At the PBEsol on HSE06 geometries level, an N vacancy (charge -3; 5.8 Å into the amorphous Si3N4 from the interface; nearest its centre are Si at 1.7 Å, Si at 1.9 Å and N at 2.5 Å) in a stack of SiO2 on the Si3N4 substrate (remark: atoms' shifts narrowly missed their lab check; one small model of the interface; atoms move off their sites) shows an initial-state N 1s binding-energy shift caused by the defect (one atom 3.0 Å from the defect's centre) of -1.94 eV, an initial-state Si 2p binding-energy shift caused by the defect (one atom 3.0 Å from the defect's centre, the lower in value of 2 sorts there) of -1.66 eV, an initial-state Si 2p binding-energy shift caused by the defect (one atom 3.0 Å from the defect's centre, the higher in value of 2 sorts there) of -1.41 eV, an initial-state N 1s binding-energy shift caused by the defect (one atom 3.1 Å from the defect's centre) of -1.69 eV, an initial-state N 1s binding-energy shift caused by the defect (one atom 3.3 Å from the defect's centre) of -1.47 eV and an initial-state N 1s binding-energy shift caused by the defect (one atom 3.4 Å from the defect's centre, the lower in value of 2 sorts there) of -1.54 eV.
At the PBEsol on HSE06 geometries level, an O vacancy (charge 0; 1.2 Å into the amorphous SiO2 from the interface at the Ga face (0001) of GaN; nearest its centre are Si at 1.5 Å, Ga at 1.6 Å and O at 2.5 Å) in a stack of SiO2 on the polar faces of GaN (remark: atoms' shifts narrowly missed their lab check; one small model of the interface) shows an initial-state N 1s binding-energy shift caused by the defect (one atom 3.1 Å from the defect's centre) of 0.01 eV, an initial-state O 1s binding-energy shift caused by the defect (one atom 3.1 Å from the defect's centre) of 0.13 eV, an initial-state N 1s binding-energy shift caused by the defect (one atom 3.2 Å from the defect's centre) of -0.08 eV, an initial-state O 1s binding-energy shift caused by the defect (one atom 3.5 Å from the defect's centre) of 0.09 eV, an initial-state Ga 2p binding-energy shift caused by the defect (one atom 3.5 Å from the defect's centre) of 0.01 eV and an initial-state Ga 2p binding-energy shift caused by the defect (one atom 3.6 Å from the defect's centre) of -0.02 eV.